First-principles data

formula, space group, functional, result, experiment
awaruite (FeNi₃), -, DFT (r2SCAN), lattice constant a 3.514 Å, a = 3.54 Å (L1_2)
calcite CaCO₃, R-3c, PBE+D3, lattice constant a 5.023 Å; lattice constant c 16.965 Å, "a = 4.99, c = 17.062 Å (calcite, powder, precipitated at 80 C, no additive, XRD)"